DFT results

The etch step (*Ge)2(*GeH)GeCl + Cl(g) → (*Ge)2GeCl2 + *GeH• (Cl• breaking the Ge-Ge dimer bond) on Ge(100)-(2×1), with one H on each dimer atom (1.28 nm² cell) was studied in r²SCAN+rVV10, where its bond length of the newly formed Ge–Cl bond in the product state equals 2.19 angstrom.